Computed values

Lu3AlO6 [Cmc21], Cl on O's site, site 4a at 0 0.46 0.71
functional: r²SCAN with HSE06 band edges
transition level above valence band (+1/0): 5.06 eV
transition level below conduction band (+1/0): 0.74 eV
transition level above valence band (0/-1): 5.26 eV
transition level below conduction band (0/-1): 0.54 eV

rock salt barium sulfide, point defect P(S)
functional: r²SCAN+rVV10 with HSE06 band edges
remark: further charges may be stable
transition level above valence band (+3/0): 0.79 eV
transition level below conduction band (+3/0): 2.33 eV
transition level above valence band (0/-1): 1.69 eV
transition level below conduction band (0/-1): 1.43 eV